First-principles data

| Formula | Symmetry | Functional | Result |
|---|---|---|---|
| monoclinic Li$_4$NiPdO$_6$ | C2 | r²SCAN+U | Bader partial charge averaged over Li sites 0.90 e; Bader partial charge averaged over Ni sites 1.53 e; Bader partial charge averaged over Pd sites 1.46 e; Bader partial charge averaged over O sites -1.10 e |
| hexagonal BaPd$_3$Cu$_2$ | P6/mmm | r²SCAN | Bader partial charge averaged over Ba sites 1.29 e; Bader partial charge averaged over Pd sites -0.46 e; Bader partial charge averaged over Cu sites 0.05 e |
| orthorhombic ReP$_3$ | Pnma | r²SCAN | Bader partial charge averaged over Re sites 0.50 e; Bader partial charge averaged over P sites -0.17 e |
| orthorhombic Rh$_5$In$_2$As | Pbam | r²SCAN | Bader partial charge averaged over Rh sites -0.34 e; Bader partial charge averaged over In sites 0.80 e; Bader partial charge averaged over As sites 0.13 e |
| tetragonal CaThN$_2$ | I4$_1$/amd | r²SCAN | Bader partial charge averaged over Ca sites 1.46 e; Bader partial charge averaged over Th sites 2.34 e; Bader partial charge averaged over N sites -1.90 e |
| triclinic RbInI$_3$ | P$\bar{1}$ | r²SCAN+rVV10 | Bader partial charge averaged over Rb sites 0.84 e; Bader partial charge averaged over In sites 0.81 e; Bader partial charge averaged over I sites -0.55 e |
| tetragonal In$_{11}$Se$_{16}$ | P$\bar{4}$m2 | r²SCAN+rVV10 | Bader partial charge averaged over In sites 1.20 e; Bader partial charge averaged over Se sites -0.82 e |
| Sc6GeP2Se3 | C2/m | r²SCAN | Bader partial charge averaged over Sc sites 1.66 e; Bader partial charge averaged over Ge sites -1.89 e; Bader partial charge averaged over P sites -1.89 e; Bader partial charge averaged over Se sites -1.42 e |
| tetragonal Ca$_2$Rh$_5$InSi$_2$ | P4/mbm | r²SCAN | Bader partial charge averaged over Ca sites 1.36 e; Bader partial charge averaged over Rh sites -0.95 e; Bader partial charge averaged over In sites 0.42 e; Bader partial charge averaged over Si sites 0.80 e |
| triclinic C$_{14}$H$_{24}$Cu$_2$O$_{18}$ | P$\bar{1}$ | r²SCAN+rVV10 | Bader partial charge averaged over Cu sites 1.28 e; Bader partial charge averaged over H sites 0.55 e; Bader partial charge averaged over C sites 0.48 e; Bader partial charge averaged over O sites -1.24 e |
| orthorhombic Sc$_3$GaS$_2$ | Immm | r²SCAN | Bader partial charge averaged over Sc sites 1.60 e; Bader partial charge averaged over Ga sites -1.70 e; Bader partial charge averaged over S sites -1.55 e |
| monoclinic La$_4$Sn$_2$O | P2$_1$/m | r²SCAN | Bader partial charge averaged over La sites 1.32 e; Bader partial charge averaged over Sn sites -1.94 e; Bader partial charge averaged over O sites -1.38 e |